DFT results

HSE06 hybrid DFT gives the complex formed by Y at the Al position and C at the Al position in α-Al2O3 in R-3c (remark: C_Al–Y_Al(-4) has rearranged away from the named sites; the host may rearrange around C_Al–Y_Al(-4)) a spin magnetic moment in the -4 charge state of 1 Bohr magnetons.
r2SCAN meta-GGA predicts that a (10-11) slab of Ir2CaP2 in P3221 (terminated by Ir over P, from the bulk band edges) has an electron affinity χ of 4.13 eV.
r2SCAN meta-GGA predicts that the (101) surface of KMgP in P4/nmm (ending in K over Mg) has an unoccupied surface-state depth (Ec − Ess) of 0.51 eV and a direction-averaged surface stress (tensile positive) of 0.8 N/m.
r2SCAN+rVV10 predicts that a statistically disordered mixed crystal of Pb0.733Sc0.267Se in Fm-3m (remark: The cell didn't keep the structure that is given, since its atoms moved up to 1.1 Å from their sites and it was strained by 9%, so its values are those of a distorted form) has a cell volume per atom of 27.9 Å³ per atom.